DFT results

KLiMnAs2O6 (P21, no. 4) by r2SCAN+U -> shear modulus of elasticity 16 GPa, E-modulus 42 GPa
Ga2Se2S (R3m) by r2SCAN+rVV10 -> formation energy from the elements -0.64 eV per atom
SrInGe4N7 (P63mc) by DD-RSH-CAM with spin-orbit coupling -> calculated DD-RSH-CAM direct–fundamental gap difference E_g,dir − E_g 0.00 eV
Cu12Zn6Ge5PoSe24 (C2, no. 5) by HSE06 -> D_calc 5.55 g/cm^3, formation energy with respect to competing phases 18 meV atom⁻¹
Hf5Ge3Si (P63/mcm, no. 193) by r2SCAN -> D_calc 11.58 g/cm^3, atomization energy per atom 6.09 eV per atom, DOS at E_F 0.375 per eV per atom
SbO(AsO4) (P4/n, no. 85) by r2SCAN+rVV10 -> total magnetic moment per atom 0.00 Bohr magnetons per atom
orthorhombic WO2 (Pnma, no. 62) by r2SCAN+U -> D_calc 10.94 g/cm^3; vs measured: WO2 (monoclinic, P21/c): density 10.8 g/cm³ (298 K)
SrCaO(O2) (P4/nmm, no. 129) by derived from HSE06, and from the study of self-trapping (r2SCAN, with the carrier's self-interaction removed), with any spin-orbit correction -> calculated bandgap with any SOC correction, minus the depth of the hole polaron level 2.77 eV
ZnV2O6 (P-1, no. 2) by r2SCAN -> shear modulus of elasticity 51 GPa, E-modulus 129 GPa
Zr4Mn3Fe3Co2 (P-6m2, no. 187) by r2SCAN -> volume per atom 15.5 Å³/atom
AlNbO3 (P-62m), (10-13) surface by r2SCAN (remark: may be polar) -> surface energy per unit area 2.11 J/m^2
Mg3Fe8Cr(SO4)8F8 (P-1, no. 2) by r2SCAN+U -> formation energy from the elements -1.97 eV per atom